DFT results

| Formula | Space group | Case | Functional | Remark | Result |
|---|---|---|---|---|---|
| 4H-silicon carbide | - | bismuth substitutional on carbon, 4H polytype, hexagonal (h) C site, charge +1, no free-carrier scattering, 1e20 defects/cm³, averaged over directions | HSE06 (partly with r²SCAN force constants) + T-matrix and Boltzmann transport | the same calculation in r2SCAN missed its lab check on dopants that give free carriers; the defect's scattering is probably a little low; from a small supercell, whose images affect the defect strongly | κ_lat at 300 K with boundary scattering (L = 20 nm) 24.5 W/m·K; κ_lat at 300 K with boundary scattering (L = 100 nm) 50.9 W/m·K; κ_lat at 300 K with boundary scattering (L = 1000 nm) 78.1 W/m·K |
| C | Fd-3m | O on C's site, charge -2, no free-carrier scattering, 1e20 defects/cm³ | HSE06 (partly with r²SCAN force constants) + T-matrix and Boltzmann transport | the same calculation in r2SCAN missed its lab check on dopants that give free carriers; from a small supercell, whose images affect the defect strongly | lattice thermal conductivity κL at 300 K in the mass-only approximation for defect scattering 2240 W/m·K; lattice thermal conductivity κL at 300 K including only the force-constant perturbation of the defect 778 W/m·K |
| ZnInGaO4 | R3m | S on O's site, ordered model, (1 Ga + 3 Zn)-coordinated O site, neutral, averaged over directions | PBEsol (partly with r²SCAN force constants) + T-matrix and Boltzmann transport | the same calculation in r2SCAN missed its lab check; the real, disordered material conducts heat much less well | lattice thermal conductivity at 300 K for a defect concentration of 1 × 10¹⁷ cm⁻³ 23.2 W/m·K; κ_lat(300 K) at a defect concentration of 1×10¹⁸ cm⁻³ 23.2 W/m·K; κph (T = 300 K, n_def = 1 × 10¹⁹ cm⁻³) 22.8 W/m·K; lattice contribution to the thermal conductivity at 300 K with 1 × 10²⁰ defects per cm³ 20.3 W/m·K; κL at 300 K with 1 × 10²¹ defects/cm³ 14.4 W/m·K |
| alpha-Al2O3 | R-3c | Si on O's site, charge +4, Si relaxed off the site, like an interstitial beside a vacancy, no free-carrier scattering, averaged over directions | r²SCAN + T-matrix and Boltzmann transport | this method missed its lab check on dopants that give free carriers; the defect's scattering is probably a little low | lattice thermal conductivity at 300 K for a defect concentration of 1 × 10¹⁷ cm⁻³ 39.5 W/m·K; κ_lat(300 K) at a defect concentration of 1×10¹⁸ cm⁻³ 39.2 W/m·K; κph (T = 300 K, n_def = 1 × 10¹⁹ cm⁻³) 36.7 W/m·K; lattice contribution to the thermal conductivity at 300 K with 1 × 10²⁰ defects per cm³ 25.2 W/m·K; κL at 300 K with 1 × 10²¹ defects/cm³ 11.6 W/m·K |
| 2H-aluminum nitride | - | carbon substitutional on aluminum, charge -1, C relaxed off the site, no free-carrier scattering, 1e20 defects/cm³, averaged over directions | PBEsol (partly with r²SCAN force constants) + T-matrix and Boltzmann transport | the same calculation in r2SCAN missed its lab check on dopants that give free carriers | lattice thermal conductivity κL at 300 K in the mass-only approximation for defect scattering 272 W/m·K |
| wurtzite zinc(II) oxide | P6_3mc, no. 186 | aluminum substitutional on zinc, charge +1, no free-carrier scattering, 1e20 defects/cm³, averaged over directions | PBEsol (partly with r²SCAN force constants) + T-matrix and Boltzmann transport | the same calculation in r2SCAN missed its lab check on dopants that give free carriers; the defect's scattering is probably a little low | lattice thermal conductivity κL at 300 K including only the force-constant perturbation of the defect 40.9 W/m·K |